With GGA-PBEsol, we obtain for Gd3Pd3AlGa2 (Amm2) (on the lattice of Gd3Ni3AlGa2) a magnetic moment of 2.4 μB per atom.

With PBEsol+SOC, we obtain for O12 Ru7 Si2 (C2/c) (on the lattice of Fe7Si2O12) a density of states within about 0.4 eV of the Fermi level of 0.699 states/eV per atom, a largest spin moment on one atom of 1.701 μB and a largest orbital moment on one atom, in size of 0.096 μB.

With SCAN+rVV10, we obtain for ordered MgW0.5Mo0.5N2 (P-6m2) a volume of 10 Å³ per atom.

With r2SCAN+D3(BJ), we obtain for Hf3 Se1 Te2 (C2/m) a density of states within about 0.4 eV of the Fermi level of 0.562 states/eV per atom.